DFT results

compound  method  remark  result
hexagonal Si₃N₄(101̄0) covered by orthorhombic Sn₂S₃(001)  r2SCAN+rVV10  -  work of separation 0.782 J/m²; shortest distance across 2.16 Å; interface dipole -0.221 eV
amorphous Al0.6Hf0.4O1.03N0.44 on 4H-SiC  r2SCAN with hybrid band edges  a learned potential made the glass  hole barrier 1.25 eV
hexagonal Ru(0001) covered by cubic V₃Ge(110)  r2SCAN+rVV10  -  work of separation 5.52 J/m²; shortest distance across 2.23 Å; contact potential -1.32 eV
Hf(101̄0)/ML ZrS₃ contact  r2SCAN+rVV10 with HSE06 band edges  the sheet didn't stay whole; this method failed a lab check: a barrier's change between two contacts, against spectra  electron barrier -0.308 eV; hole barrier 2.33 eV
hexagonal AuSn(0001) covered by hexagonal V₂AlC(0001)  r2SCAN+rVV10  -  work of separation 3.14 J/m²; shortest distance across 2.59 Å; contact potential 0.470 eV
orthorhombic Ta₃N₅(110)/tetragonal ZrSiO₄(110) junction  r2SCAN+rVV10 with HSE06 band edges  -  valence offset (film less substrate) 2.87 eV; conduction offset (film less substrate) -1.38 eV
Fm-3m NiSi2(111) on R-3m LiRhO2(0001), fit 2  r2SCAN+rVV10  -  shortest distance across 2.66 Å; interface dipole 2.19 eV
junction between KSbO₃ and Ba₀.₅Pb₀.₅TiO₃, pseudomorphic on SrTiO₃(001)  a dielectric-dependent hybrid+SOC  -  hole barrier from the first layer into the second -1.52 eV; theoretical first layer's gap 1.44 eV; theoretical second layer's gap 2.46 eV